DFT results

## MnAu2Al in P63/mmc, neutral Au vacancy, 32-atom supercell, referenced to the pure elements
SOGGA results
remark: doubtful: it includes the strain energy of another functional's geometry
ΔE_f: 1.49 eV

## La2ScPd4Si3 in P-4m2, neutral La vacancy, 30-atom supercell, referenced to the pure elements
r2SCAN+SOC results
remark: doubtful: it includes the strain energy of another functional's geometry
ΔE_f: 3.85 eV

## Zn8SSe7 in R3m, neutral S antisite on the Se site (site 1 of 7), 48-atom supercell, referenced to the pure elements
r2SCAN results
ΔE_f: -0.26 eV

## Zr2O in P-31m, neutral O vacancy (site 2 of 2), supercell of 27 atoms, under zirconium-rich conditions
HSE06 results
remark: doubtful: it includes the strain energy of another functional's geometry
ΔE_f: -0.20 eV